Simulation summary

We ran DFT (r2SCAN) on TiWO₅ in C2/m and found that its incompressibility is 152 GPa.